Calculated properties

## Ni2Ru4VTi (Cmmm)
PET-OMat-S (machine-learned potential) results
volume: 13.1 Å³ per atom